Be2Br3Cl [Cm]
functional: r2SCAN+rVV10
average atomic basin volume of beryllium from Bader analysis: 2.0 Å³
average atomic basin volume of bromine from Bader analysis: 38.2 Å³
average atomic basin volume of chlorine from Bader analysis: 33.0 Å³

manganese nickel phosphide Mn2NiP [I-4]
functional: DFT-r2SCAN
average atomic basin volume of manganese from Bader analysis: 11.1 Å³
average atomic basin volume of nickel from Bader analysis: 12.6 Å³
average atomic basin volume of phosphorus from Bader analysis: 16.2 Å³

C24H22CuN4O4 [P-1]
functional: r2SCAN+rVV10
average atomic basin volume of nitrogen from Bader analysis: 12.0 Å³
average atomic basin volume of hydrogen from Bader analysis: 6.5 Å³
average atomic basin volume of copper from Bader analysis: 11.3 Å³
average atomic basin volume of carbon from Bader analysis: 9.8 Å³
average atomic basin volume of oxygen from Bader analysis: 14.6 Å³

BaNb3O7N [Cm]
functional: DFT-r2SCAN
average atomic basin volume of barium from Bader analysis: 26.2 Å³
average atomic basin volume of niobium from Bader analysis: 9.8 Å³
average atomic basin volume of oxygen from Bader analysis: 15.2 Å³
average atomic basin volume of nitrogen from Bader analysis: 17.0 Å³

yttrium cobalt boride Y3CoB7 [Cmcm]
functional: DFT-r2SCAN
average atomic basin volume of yttrium from Bader analysis: 13.7 Å³
average atomic basin volume of cobalt from Bader analysis: 10.6 Å³
average atomic basin volume of boron from Bader analysis: 10.5 Å³

iron gold oxide Fe2AuO [Ima2]
functional: DFT-r2SCAN
average atomic basin volume of iron from Bader analysis: 10.3 Å³
average atomic basin volume of gold from Bader analysis: 22.6 Å³
average atomic basin volume of oxygen from Bader analysis: 10.2 Å³

strontium zinc germanide Sr2ZnGe [P21/m]
functional: DFT-r2SCAN
average atomic basin volume of strontium from Bader analysis: 22.6 Å³
average atomic basin volume of zinc from Bader analysis: 32.7 Å³
average atomic basin volume of germanium from Bader analysis: 41.3 Å³

FePtPaO6 [P-31c]
functional: r2SCAN+U
average atomic basin volume of iron from Bader analysis: 8.0 Å³
average atomic basin volume of platinum from Bader analysis: 12.4 Å³
average atomic basin volume of protactinium from Bader analysis: 15.3 Å³
average atomic basin volume of oxygen from Bader analysis: 12.0 Å³

Mg3ZrIr4 intermetallic [P4/mmm]
functional: DFT-r2SCAN
average atomic basin volume of magnesium from Bader analysis: 4.9 Å³
average atomic basin volume of zirconium from Bader analysis: 11.7 Å³
average atomic basin volume of iridium from Bader analysis: 24.4 Å³

Ta3Ru intermetallic [P4/mmm]
functional: DFT-r2SCAN
average atomic basin volume of tantalum from Bader analysis: 16.1 Å³
average atomic basin volume of ruthenium from Bader analysis: 19.0 Å³

Cs3Hg2CdBr9 [P-3m1]
functional: r2SCAN+rVV10
average atomic basin volume of cesium from Bader analysis: 39.6 Å³
average atomic basin volume of mercury from Bader analysis: 20.4 Å³
average atomic basin volume of cadmium from Bader analysis: 16.6 Å³
average atomic basin volume of bromine from Bader analysis: 36.9 Å³

RbSb2Te4 [P-1]
functional: r2SCAN+rVV10
average atomic basin volume of rubidium from Bader analysis: 29.7 Å³
average atomic basin volume of antimony from Bader analysis: 27.8 Å³
average atomic basin volume of tellurium from Bader analysis: 41.4 Å³

plutonium ruthenium boride PuRuB2 [Pnma]
functional: DFT-r2SCAN
average atomic basin volume of plutonium from Bader analysis: 17.4 Å³
average atomic basin volume of ruthenium from Bader analysis: 15.6 Å³
average atomic basin volume of boron from Bader analysis: 8.5 Å³

rubidium beryllium scandium telluride RbBeScTe3 [Cmcm]
functional: r2SCAN+rVV10
average atomic basin volume of rubidium from Bader analysis: 28.7 Å³
average atomic basin volume of beryllium from Bader analysis: 3.3 Å³
average atomic basin volume of scandium from Bader analysis: 11.6 Å³
average atomic basin volume of tellurium from Bader analysis: 46.7 Å³

yttrium scandium tin carbide Y3ScSn2C [Immm]
functional: DFT-r2SCAN
average atomic basin volume of yttrium from Bader analysis: 17.1 Å³
average atomic basin volume of scandium from Bader analysis: 11.8 Å³
average atomic basin volume of tin from Bader analysis: 45.6 Å³
average atomic basin volume of carbon from Bader analysis: 18.1 Å³

1T-SSeV
functional: r2SCAN+rVV10
average atomic basin volume of vanadium from Bader analysis: 9.2 Å³
average atomic basin volume of selenium from Bader analysis: 25.1 Å³
average atomic basin volume of sulfur from Bader analysis: 23.0 Å³

Pd2AuZn3 [P4/mmm]
functional: DFT-r2SCAN
average atomic basin volume of palladium from Bader analysis: 16.8 Å³
average atomic basin volume of gold from Bader analysis: 19.5 Å³
average atomic basin volume of zinc from Bader analysis: 11.3 Å³

cerium thorium titanium nitride CeThTiN4 [Cmcm]
functional: DFT-r2SCAN
average atomic basin volume of cerium from Bader analysis: 16.8 Å³
average atomic basin volume of thorium from Bader analysis: 18.2 Å³
average atomic basin volume of titanium from Bader analysis: 6.9 Å³
average atomic basin volume of nitrogen from Bader analysis: 13.2 Å³

Pr4Ni7In8 intermetallic [Cmmm]
functional: DFT-r2SCAN
average atomic basin volume of praseodymium from Bader analysis: 21.5 Å³
average atomic basin volume of nickel from Bader analysis: 16.4 Å³
average atomic basin volume of indium from Bader analysis: 22.8 Å³

LaMg9Pt2 intermetallic [I41/amd]
functional: DFT-r2SCAN
average atomic basin volume of lanthanum from Bader analysis: 29.8 Å³
average atomic basin volume of magnesium from Bader analysis: 11.2 Å³
average atomic basin volume of platinum from Bader analysis: 57.3 Å³

CuAu2Zn6 intermetallic [C2/m]
functional: DFT-r2SCAN
average atomic basin volume of copper from Bader analysis: 12.5 Å³
average atomic basin volume of gold from Bader analysis: 20.4 Å³
average atomic basin volume of zinc from Bader analysis: 12.7 Å³

RhInGa intermetallic [P-62m]
functional: DFT-r2SCAN
average atomic basin volume of rhodium from Bader analysis: 19.4 Å³
average atomic basin volume of indium from Bader analysis: 17.1 Å³
average atomic basin volume of gallium from Bader analysis: 14.3 Å³

Sm3MnAlS7 [P63]
functional: DFT-r2SCAN
average atomic basin volume of samarium from Bader analysis: 17.7 Å³
average atomic basin volume of manganese from Bader analysis: 10.8 Å³
average atomic basin volume of aluminum from Bader analysis: 4.9 Å³
average atomic basin volume of sulfur from Bader analysis: 27.2 Å³

YAuZn2Al intermetallic [Imm2]
functional: DFT-r2SCAN
average atomic basin volume of yttrium from Bader analysis: 16.3 Å³
average atomic basin volume of gold from Bader analysis: 29.6 Å³
average atomic basin volume of zinc from Bader analysis: 18.3 Å³
average atomic basin volume of aluminum from Bader analysis: 11.1 Å³

gallium albite (GaNaO8Si3)
functional: DFT-r2SCAN
average atomic basin volume of sodium from Bader analysis: 9.1 Å³
average atomic basin volume of gallium from Bader analysis: 8.8 Å³
average atomic basin volume of silicon from Bader analysis: 2.7 Å³
average atomic basin volume of oxygen from Bader analysis: 17.7 Å³

La2Ir3Sn intermetallic [R-3m]
functional: DFT-r2SCAN
average atomic basin volume of lanthanum from Bader analysis: 19.8 Å³
average atomic basin volume of iridium from Bader analysis: 21.9 Å³
average atomic basin volume of tin from Bader analysis: 17.5 Å³

Sr6Ca2La intermetallic [P-1]
functional: DFT-r2SCAN
average atomic basin volume of strontium from Bader analysis: 41.1 Å³
average atomic basin volume of calcium from Bader analysis: 50.6 Å³
average atomic basin volume of lanthanum from Bader analysis: 105.0 Å³

C14 Be2W
functional: DFT-r2SCAN
average atomic basin volume of tungsten from Bader analysis: 21.8 Å³
average atomic basin volume of beryllium from Bader analysis: 4.7 Å³

potassium cadmium plutonium oxide K3CdPu2O9 [Cm]
functional: r2SCAN+U
average atomic basin volume of potassium from Bader analysis: 18.1 Å³
average atomic basin volume of cadmium from Bader analysis: 14.0 Å³
average atomic basin volume of plutonium from Bader analysis: 13.4 Å³
average atomic basin volume of oxygen from Bader analysis: 14.7 Å³

sodium thallium neptunium chloride NaTl2NpCl6 [C2/m]
functional: r2SCAN+U
average atomic basin volume of sodium from Bader analysis: 9.1 Å³
average atomic basin volume of thallium from Bader analysis: 34.6 Å³
average atomic basin volume of neptunium from Bader analysis: 20.8 Å³
average atomic basin volume of chlorine from Bader analysis: 34.2 Å³

AsMnNiO6 [P-31c]
functional: r2SCAN+U
average atomic basin volume of nickel from Bader analysis: 8.7 Å³
average atomic basin volume of manganese from Bader analysis: 6.5 Å³
average atomic basin volume of arsenic from Bader analysis: 5.7 Å³
average atomic basin volume of oxygen from Bader analysis: 10.9 Å³

ZrNiPdZn intermetallic [F-43m]
functional: DFT-r2SCAN
average atomic basin volume of zirconium from Bader analysis: 12.9 Å³
average atomic basin volume of nickel from Bader analysis: 15.3 Å³
average atomic basin volume of palladium from Bader analysis: 19.1 Å³
average atomic basin volume of zinc from Bader analysis: 13.3 Å³